Simulation summary

Formula  Symmetry  System  Functional  Result
ZrOTe  P213  -  r²SCAN  polycrystalline P-wave velocity 5.023 km/s; transverse sound velocity v_t of the polycrystalline aggregate 2.501 km/s; Debye temperature Θ_D from the average sound velocity 314.7 K
GeSi₂ (112̄0)  P3m1  d_slab = 5.9 Å, hydrogen termination  GGA-PBE  E_vac − E_VBM 4.76 eV